DFT results

At the CCSD(T)//ωB97X-D3(BJ) level, the gas-phase dissociative ionization e⁻ + Ru(CO)(CNMe) → Ru(CO) + CNMe⁺ + 2 e⁻ (CNMe: methyl isocyanide) (remark: not checked against measurements; some of this molecule's thresholds have a large triples correction; a ground state's spin is unsure) shows a thermochemical threshold energy at 0 K of 13.24 eV.
According to PBE0-D3(BJ)//ωB97X-D3(BJ), dissociative ionization of gas-phase PtCl(CO)₂ by electron impact to give Pt(CO)₂⁺ + Cl + 2e⁻ (remark: not checked against measurements) has a thermochemical threshold energy at 0 K of 11.17 eV.
According to ωB97M-V//ωB97X-D3(BJ), the gas-phase dissociative electron attachment e⁻ + NiOBr → NiBr + O⁻ (remark: not checked against measurements; unsure, as CCSD(T) disagrees) has a thermochemical threshold energy at 0 K of 1.66 eV.
According to ωB97M-V//ωB97X-D3(BJ), the gas-phase dissociative ionization e⁻ + GaCl2(OPh) → GaCl(OPh)⁺ (rearranged) + Cl + 2 e⁻ (remark: not checked against measurements) has a thermochemical threshold energy at 0 K of 11.53 eV.
At the r2SCAN-D4//ωB97X-D3(BJ) level, the gas-phase dissociative electron attachment e⁻ + AsH(vinyl) → As(vinyl) + H⁻ (remark: not checked against measurements) shows a thermochemical threshold energy at 0 K of 2.22 eV.
According to CCSD(T)//ωB97X-D3(BJ), the ionizing electron–CuF(NH₂) collision in the gas phase that yields the CuF cation, a neutral NH₂ fragment and 2 free electrons (remark: not checked against measurements) has a thermochemical threshold energy at 0 K of 13.10 eV.
At the B2GP-PLYP-D3(BJ)//ωB97X-D3(BJ) level, the process CuI(g) + e⁻ → Cu(g) + I⁺(g) + 2e⁻ (remark: not checked against measurements; includes a large, rough spin-orbit shift) shows a thermochemical threshold energy at 0 K of 13.03 eV.
According to B2GP-PLYP-D3(BJ)//ωB97X-D3(BJ), the gas-phase dissociative ionization e⁻ + COBr2 → COBr⁺ + Br + 2 e⁻ (remark: not checked against measurements) has a thermochemical threshold energy at 0 K of 10.61 eV.
According to ωB97M-V//ωB97X-D3(BJ), dissociative electron attachment to gas-phase ClO₂ yielding O⁻ and ClO (remark: not checked against measurements) has a thermochemical threshold energy at 0 K of 0.95 eV.
At the CCSD(T)//ωB97X-D3(BJ) level, dissociative electron attachment to gas-phase HfO(OH) yielding O⁻ and Hf(OH) (remark: not checked against measurements) shows a thermochemical threshold energy at 0 K of 5.90 eV.
At the B2GP-PLYP-D3(BJ)//ωB97X-D3(BJ) level, the process ZrF(g) + e⁻ → Zr(g) + F⁺(g) + 2e⁻ (remark: not checked against measurements; a ground state's spin is unsure; spin-contaminated; an atom's spin-orbit lowering may be too small) shows a thermochemical threshold energy at 0 K of 23.67 eV.
According to ωB97M-V//ωB97X-D3(BJ), the gas-phase dissociative electron attachment e⁻ + VO(OiPr)2 → VO(OiPr)⁻ + OiPr (remark: not checked against measurements) has a thermochemical threshold energy at 0 K of 2.97 eV.
According to PBE0-D3(BJ)//ωB97X-D3(BJ), the gas-phase dissociative electron attachment e⁻ + SiH(OEt)3 → SiH(OEt)2 + OEt⁻ (remark: not checked against measurements) has a thermochemical threshold energy at 0 K of 3.43 eV.
According to PBE0-D3(BJ)//ωB97X-D3(BJ), the gas-phase dissociative electron attachment e⁻ + Si(tBu)F2 → Si(tBu)F⁻ + F (remark: not checked against measurements) has a thermochemical threshold energy at 0 K of 4.56 eV.
According to r2SCAN-D4//ωB97X-D3(BJ), the gas-phase dissociative ionization e⁻ + ZnMe(O2CH) → ZnMe⁺ + O2CH + 2 e⁻ (remark: not checked against measurements) has a thermochemical threshold energy at 0 K of 11.76 eV.
At the PBE0-D3(BJ)//ωB97X-D3(BJ) level, the gas-phase dissociative electron attachment e⁻ + InMe2F → InMeF⁻ + CH3 (remark: not checked against measurements) shows a thermochemical threshold energy at 0 K of 0.75 eV.
According to B2GP-PLYP-D3(BJ)//ωB97X-D3(BJ), the gas-phase dissociative ionization e⁻ + AlEtCl → AlEt⁺ + Cl + 2 e⁻ (remark: not checked against measurements) has a thermochemical threshold energy at 0 K of 11.06 eV.
According to PBE0-D3(BJ)//ωB97X-D3(BJ), the gas-phase dissociative ionization e⁻ + GeH2(NCMe) → GeH2 + MeCN⁺ + 2 e⁻ (NCMe: acetonitrile) (remark: not checked against measurements) has a thermochemical threshold energy at 0 K of 12.55 eV.
At the CCSD(T)//ωB97X-D3(BJ) level, gas-phase negative ion formation via e⁻ + AlBrI → AlBr⁻ + I (remark: not checked against measurements) shows a thermochemical threshold energy at 0 K of 1.24 eV.
According to PBE0-D3(BJ)//ωB97X-D3(BJ), gas-phase negative ion formation via e⁻ + SnHBr → SnH⁻ + Br (remark: not checked against measurements) has a thermochemical threshold energy at 0 K of 2.13 eV.
At the ωB97M-V//ωB97X-D3(BJ) level, the gas-phase dissociative electron attachment e⁻ + SiF3(OPh) → SiF3 + OPh⁻ (remark: not checked against measurements) shows a thermochemical threshold energy at 0 K of 2.40 eV.
At the ωB97M-V//ωB97X-D3(BJ) level, the gas-phase ion-pair formation e⁻ + WF5(OiPr) → WF4(OiPr)⁺ + F⁻ + e⁻ (remark: not checked against measurements) shows a thermochemical threshold energy at 0 K of 9.20 eV.
According to r2SCAN-D4//ωB97X-D3(BJ), the gas-phase dissociative ionization e⁻ + AlMe(OtBu) → Al(OtBu) + CH3⁺ + 2 e⁻ (remark: not checked against measurements) has a thermochemical threshold energy at 0 K of 11.63 eV.
According to CCSD(T)//ωB97X-D3(BJ), the gas-phase dissociative electron attachment e⁻ + SiMe3Br → SiMe2Br⁻ + CH3 (remark: not checked against measurements) has a thermochemical threshold energy at 0 K of 2.22 eV.